Within HSE, the (001) surface of Pb2SO4F2 (C2/c) (8.2 Å film) is found to have a surface energy of 0.2 J/m².
Within LDA, the tetragonal Hf3Si (100) surface (#139) (6.2 Å film) (remark: doubtful: it includes the strain energy of another functional's geometry) is found to have a surface energy of 2.1 J/m².
Within r²SCAN, the tetragonal Ag4Cu3 (101) surface (#139) (8.4 Å film) is found to have a surface energy of 1.3 J/m².
the tetragonal Cs2AgCuBr6 (100) surface (#139) (14.8 Å film) was studied in MACE-MPA-0 (machine-learned potential), where its surface energy equals 0.1 J/m².
the tetragonal Mg5Rh4Pd (110) surface (#123) (8.8 Å film) was studied in MS1 (remark: doubtful: it includes the strain energy of another functional's geometry), where its surface energy equals 1.6 J/m².
Within GGA-PBEsol, the rhombohedral PdAu8Zn6 (0001) surface (#148) (10.6 Å film) is found to have a surface energy of 0.9 J/m².
the tetragonal PtCu3 (100) surface (#139) (5.6 Å film) was studied in WC (remark: doubtful: it includes the strain energy of another functional's geometry), where its surface energy equals 2.2 J/m².
Within LDA, the (010) surface of CdHg4S5 (Cm) (6.2 Å film) (remark: doubtful: it includes the strain energy of another functional's geometry) is found to have a surface energy of 0.5 J/m².
the tetragonal CoPtCu (110) surface (#99) (5.7 Å film) was studied in HSE (remark: doubtful: it includes the strain energy of another functional's geometry), where its surface energy equals 1.6 J/m².
Within PET-OMat-S (machine-learned potential), the cubic Se (111) surface (#221) (12.9 Å film) is found to have a surface energy of 0.2 J/m². Experimentally, Se (P3121) has a mean surface energy of 0.291 J/m² (sessile drop).
Within PET-OMat-S (machine-learned potential), the trigonal UCu2As2 (11-20) surface (#164) (8.0 Å film) is found to have a surface energy of 1.0 J/m².
Within MACE-MPA-0 (machine-learned potential), the hexagonal TbH3O3 (0001) surface (7.0 Å film) is found to have a surface energy of 0.6 J/m².